Computed values

Task: estimate the r2SCAN meta-GGA result for Mg_In with added H near the a-Al2O3/a-In3GaZn2O8 interface (2.4 Å into the amorphous In3GaZn2O8 from interface 1) (remark: one site in one model; the glass itself may hold the carrier; the same calculation in HSE06 missed its lab check).
Answer: transition level above valence band of amorphous In3GaZn2O8 (+2/0) 0.04 eV

Task: estimate the HSE06 hybrid DFT result for W on In's site with added H near the interface of amorphous HfO2 on amorphous In3GaZn2O8 (3.0 Å into the amorphous In3GaZn2O8 from interface 1) (remark: one site in one model; one charge is only metastable; the glass itself may hold the carrier; this method missed its lab check).
Answer: transition level above valence band of amorphous In3GaZn2O8 (+2/+1) 2.29 eV